First-principles data

1. WRuO4 (Cmmm): DFT-PBEsol lowest optical phonon frequency at Γ (imaginary shown as negative) 131.7 cm^-1
2. ordered InP0.4As0.6 (R3m): PET-MAD-S 1.6 (machine-learned potential) lowest optical phonon frequency at Γ (imaginary shown as negative) 32.18 cm^-1
3. InGa3As3Sb (Cm): DFT-PBEsol lowest optical phonon frequency at Γ (imaginary shown as negative) 45.39 cm^-1
4. GeC (P-6m2): rev-vdW-DF2 lowest optical phonon frequency at Γ (imaginary shown as negative) 20.70 cm^-1
5. Ti4CN3 (P4/mmm): PET-OMat-S (machine-learned potential) lowest optical phonon frequency at Γ (imaginary shown as negative) 196.8 cm^-1
6. W3S4Se2 (Cm): MACE-MPA-0+D3(BJ) (machine-learned potential) lowest optical phonon frequency at Γ (imaginary shown as negative) 82.30 cm^-1
7. Cd2ZnCl6 (C2/m): PET-OMat-S+D3(BJ) (machine-learned potential) lowest optical phonon frequency at Γ (imaginary shown as negative) 38.76 cm^-1
8. SnZnSe2 (R3m): DFT (LDA) lowest optical phonon frequency at Γ (imaginary shown as negative) 38.43 cm^-1
9. ScCdInO4 (R3m): DFT-PBE lowest optical phonon frequency at Γ (imaginary shown as negative) 57.78 cm^-1
10. ZnSnBr6 (R3): PBE+D3 lowest optical phonon frequency at Γ (imaginary shown as negative) 63.07 cm^-1
11. Ni2InSb (Pmn2_1): SevenNet-0 (machine-learned potential) lowest optical phonon frequency at Γ (imaginary shown as negative) 49.90 cm^-1
12. Ta3GeSi5 (C2): PET-OMat-S (machine-learned potential) lowest optical phonon frequency at Γ (imaginary shown as negative) 102.0 cm^-1